Simulation summary

Formula  Case  Functional  Zr-O distance [Å]  Zr-F distance (center to ligand) [Å]  F-Zr-F angle [degrees]  F-Zr-O angle [degrees]
gaseous ZrOF2⁺  doublet, cation of: difluorooxozirconium  ωB97X-D3(BJ)  1.927  1.845  117  111